Compound	Symmetry	Method	E_f [eV per atom]
Pt2SiP	Pmn21	r2SCAN	-0.46
HfAs	P63/mmc	PBEsol	-1.00
ZrLi2TeO6	R3	r2SCAN	-2.30
ZnSrBaN2	P4/mmm	r2SCAN+rVV10	-0.68